{"compound": "monoclinic YScSe₂O₆F₂", "space_group": "Pm, #6", "method": "r2SCAN+D3(BJ)-ATM", "average ε_∞": 3.046, "n_avg (long-wavelength limit, mean over directions)": 1.745}
{"compound": "chalcopyrite AgGaSe₂", "method": "r²SCAN", "cell length a [Å]": 6.015, "c lattice constant [Å]": 11.00, "volumetric mass density [g/cm3]": 5.600, "average distance from each atom to its closest neighbor [Å]": 2.480, "d_min(Ag–any atom) [Å]": 2.652, "experiment": "a = 5.973, c = 10.85 Å (chalcopyrite), density = 5.84 g/cm³ (chalcopyrite, X-ray)"}